With PBEsol on rescaled r2SCAN geometries, we obtain for cleavage fracture along a (100) sheet of H_i defects in TiN (space group Fm-3m, cubic) (2.79 H per nm² or 1 per 4 primitive cells of the plane, neutral cell, cut between atomic planes 2.12 Å apart, with Ti and N outermost on both sides) (remark: not checked against measurements) a change in the relaxed work of separation per H atom (its segregation energy from the crystal to the new surface, negative if it embrittles) of -1.84 eV, a relative change in the relaxed work of separation (from the pure crystal's) of -28.0 % and a relaxed work of separation (both faces together) of 2.14 J/m².
With r²SCAN, we obtain for cleavage fracture along a (111) sheet of H_i defects in Ir (space group Fm-3m, cubic) (15.63 H per nm² or 1 per primitive cell of the plane, neutral cell, cut between atomic planes 2.22 Å apart) a change in the relaxed work of separation per H atom (its segregation energy from the crystal to the new surface, negative if it embrittles) of -1.51 eV and a relative change in the relaxed work of separation (from the pure crystal's) of -74.9 %.